Calculated properties

| Compound | Space group | Method | Compression modulus [GPa] |
|---|---|---|---|
| ScNbO4 | C2/m | r2SCAN | 166 |
| Mg<sub>2</sub>CdZnS<sub>4</sub> | Pmn2<sub>1</sub>, no. 31 | r2SCAN | 64 |
| Tl5Nb2S4Br9 | Immm | r²SCAN+rVV10 | 24 |
| ThPd | Cmcm | r2SCAN | 104 |